Simulation summary

Task: estimate the LAK on r2SCAN geometries result for a Zn atom (bonded to 4 O at 1.94 to 2.00 Å) in reduced-density amorphous InGaZnO4 (ρ = 5.24 g cm⁻³) (melt-quench model no. 5, without defects) (remark: such values missed their lab check; a learned potential made the glass).
Answer: electric quadrupole interaction constant C_Q(⁶⁷Zn) -10.3 MHz